Simulation summary

Calculations on PhEt adsorbed on α-cristobalite SiO2(101) with 4.9 single silanols per nm² (molecularly adsorbed at 0.61 per nm²) with rev-vdW-DF2//r2SCAN+rVV10 (remark: the same calculation in r2SCAN+rVV10 missed its lab check) yield an E_slab+ads − E_slab − E_ads,free of -0.59 eV.
Calculations on Si(OEt)4 adsorbed on Si(110), with one H on each top Si atom (coverage 0.80 per nm², intact) with rev-vdW-DF2//r2SCAN+rVV10 (remark: not checked against measurements) yield an E_slab+ads − E_slab − E_ads,free of -0.60 eV.